Formula & System & Method & Remark & Result \\
\hline
organosilicate glass (SiCOH) with CH2 as a quarter of its bridges (modelled as Si32C16O48H32) & reaction Si-O + HBr → Si-Br + H-O of one molecule with one Si-O bond, at one 1.63 Å bond picked for a low transition state, with the attacked Si bonded to 3 O and 1 C, and the leaving O to 2 Si at an angle of 130° to the bond, in the product & r2SCAN+rVV10 & the glass is a bond-switching model; the attacked bond doesn't fully break & distance between the attacked Si and the leaving O 1.98 Å; separation between the Si under attack and the incoming molecule's Br 2.38 Å; r(Br_mol···H_transferred) 2.82 Å; leaving O–transferred H separation 1.00 Å \\
low-k organosilicate glass (SiCOH) with a 2:3 CH3:Si ratio (Si27C18O45H54 supercell) & reaction Si-O + HF → Si-F + H-O of one molecule with one Si-O bond, before reaction, molecule next to a 1.61 Å scissile bond chosen as representative, where the attacked silicon has 4 O ligands and the leaving oxygen binds 2 Si at 145° to the bond & r2SCAN+rVV10 & the glass is a bond-switching model & distance between the attacked Si and the leaving O 1.61 Å; separation between the Si under attack and the incoming molecule's F 4.01 Å; r(F_mol···H_transferred) 0.95 Å; leaving O–transferred H separation 4.28 Å \\
non-crystalline silicon oxycarbide containing 9 atom % C but no H (simulation cell Si42C10O64) & reaction Si-O + H2O → Si-OH + H-O of one molecule with one Si-O bond, before reaction, molecule next to a 1.61 Å scissile bond chosen as representative, where the attacked silicon has 4 O ligands and the leaving oxygen binds 2 Si at 129° to the bond & r2SCAN+rVV10 & the glass is a bond-switching model & distance between the attacked Si and the leaving O 1.62 Å; separation between the Si under attack and the incoming molecule's O 6.51 Å; r(O_mol···H_transferred) 0.97 Å; leaving O–transferred H separation 5.75 Å \\
amorphous organosilicate dielectric (SiCOH) containing one -CH3 group per silicon atom (simulated as Si22C22O33H66) & reaction Si-O + HBr → Si-Br + H-O of one molecule with one Si-O bond, in the product formed at one typical bond 1.63 Å long, which had 3 O and 1 C around the attacked silicon and 2 Si around the outgoing oxygen at 133° to the bond & r2SCAN+rVV10 & the glass is a bond-switching model & distance between the attacked Si and the leaving O 3.35 Å; separation between the Si under attack and the incoming molecule's Br 2.21 Å; r(Br_mol···H_transferred) 3.44 Å; leaving O–transferred H separation 0.97 Å \\
amorphous SiO2 with one OH group to six Si (modelled as Si36O75H6) & reaction Si-O + H2 → Si-H + H-O of one molecule with one Si-O bond, at one 1.63 Å bond picked for a low transition state, with the attacked Si bonded to 4 O, and the leaving O to 2 Si at an angle of 138° to the bond, with the molecule beside it, before it reacts & r2SCAN+rVV10 & the glass is a bond-switching model & distance between the attacked Si and the leaving O 1.63 Å; Si–H attack distance (target atom to the attacking atom of the molecule) 4.23 Å; distance of the transferred hydrogen from the incoming molecule's attacking hydrogen 0.75 Å; leaving O–transferred H separation 4.33 Å \\
fluorinated silicate glass (SiOF) containing 7 at.% F (Si36F8O68 cell) & reaction Si-O + NH3 → Si-NH2 + H-O of one molecule with one Si-O bond, single typical site, bond length 1.62 Å, target Si coordination: 4 O, leaving O coordination: 2 Si, bond angle at O: 141°, evaluated for the reaction product & r2SCAN+rVV10 & the glass is a bond-switching model & distance between the attacked Si and the leaving O 3.36 Å; separation between the Si under attack and the incoming molecule's N 1.72 Å; r(N_mol···H_transferred) 1.71 Å; leaving O–transferred H separation 1.00 Å \\
Zn2SiO4 (amorphous) & reaction Si-O + HF → Si-F + H-O of one molecule with one Si-O bond, at one 1.63 Å bond picked as typical, with the attacked Si bonded to 4 O, and the leaving O to 1 Si and 2 Zn at angles of 122° and 129° to the bond, with the molecule beside it, before it reacts & r2SCAN+rVV10 & a learned potential made the glass; other bonds change too; the molecule is no longer intact at the start & distance between the attacked Si and the leaving O 1.82 Å; separation between the Si under attack and the incoming molecule's F 1.78 Å; r(F_mol···H_transferred) 1.85 Å; leaving O–transferred H separation 0.98 Å \\
non-crystalline SiO2 of normal mass density from a bond-switching simulation & reaction Si-O + HF → Si-F + H-O of one molecule with one Si-O bond, before reaction, molecule next to a 1.63 Å scissile bond chosen as representative, where the attacked silicon has 4 O ligands and the leaving oxygen binds 2 Si at 130° to the bond & r2SCAN+rVV10 & the glass is a bond-switching model & distance between the attacked Si and the leaving O 1.63 Å; separation between the Si under attack and the incoming molecule's F 3.34 Å; r(F_mol···H_transferred) 0.95 Å; leaving O–transferred H separation 4.19 Å \\
carbon-doped oxide (SiCOH) with one CH3 for every three Si (amorphous Si30C10O55H30 model) & reaction Si-O + H2 → Si-H + H-O of one molecule with one Si-O bond, at one 1.63 Å bond picked for a low product, with the attacked Si bonded to 3 O and 1 C, and the leaving O to 2 Si at an angle of 145° to the bond, in the product & r2SCAN+rVV10 & the glass is a bond-switching model & distance between the attacked Si and the leaving O 4.19 Å; Si–H attack distance (target atom to the attacking atom of the molecule) 1.48 Å; distance of the transferred hydrogen from the incoming molecule's attacking hydrogen 3.61 Å; leaving O–transferred H separation 0.97 Å \\
Si2N2O (amorphous) & reaction Si-O + H2 → Si-H + H-O of one molecule with one Si-O bond, molecule in place ahead of cleavage of one typical 1.65 Å bond, between the attacked Si center with 1 O and 3 N ligands and a leaving O shared by 2 Si at an angle of 115 degrees & r2SCAN+rVV10 & a learned potential made the glass & distance between the attacked Si and the leaving O 1.65 Å; Si–H attack distance (target atom to the attacking atom of the molecule) 2.90 Å; distance of the transferred hydrogen from the incoming molecule's attacking hydrogen 0.74 Å; leaving O–transferred H separation 2.41 Å \\
BPSG with an atomic ratio B:P:Si = 3:2:14 (modeled as Si28B6P4O75) & reaction Si-O + H2O → Si-OH + H-O of one molecule with one Si-O bond, at one typical 1.62 Å bond of the attacked SiO4 unit, leaving O shared by 2 Si with a bond angle of 143°, transition-state values & r2SCAN+rVV10 & the glass is a bond-switching model & distance between the attacked Si and the leaving O 1.91 Å; separation between the Si under attack and the incoming molecule's O 1.75 Å; r(O_mol···H_transferred) 1.58 Å; leaving O–transferred H separation 1.02 Å \\
phosphosilicate glass with one P to eight Si (modelled as Si32P4O74) & reaction Si-O + HF → Si-F + H-O of one molecule with one Si-O bond, at one 1.63 Å bond picked for a low product, with the attacked Si bonded to 4 O, and the leaving O to 2 Si at an angle of 156° to the bond, in the product & r2SCAN+rVV10 & the glass is a bond-switching model & distance between the attacked Si and the leaving O 4.03 Å; separation between the Si under attack and the incoming molecule's F 1.59 Å; r(F_mol···H_transferred) 2.11 Å; leaving O–transferred H separation 0.96 Å \\